Calculated properties

HSE predicts that NaBaAlH6 (space group F-43m) has a computed band gap Eg of 3.80 eV. r²SCAN predicts that Li2MgH4 (space group Pbam) (remark: the crystal is unstable) has an energy cost of H2 loss of 0.66 eV per molecule.